Compound  Symmetry  Method  Remark  Result
UPt4Cd  F-43m  PET-OMat-S (machine-learned potential)  not the ground state  bulk elastic modulus 167 GPa
MgCdZn4Te6  P3m1, no. 156  PET-OMat-S+D3(BJ) (machine-learned potential)  -  bulk elastic modulus 43 GPa
MoRu5Si4  P4/mmm, no. 123  MACE-MPA-0 (machine-learned potential)  -  E_form -0.53 eV/atom
Au2ZnSiSe4  Pmn21, no. 31  r2SCAN  doubtful  directionally averaged hole effective mass (harmonic mean) 0.656 m_0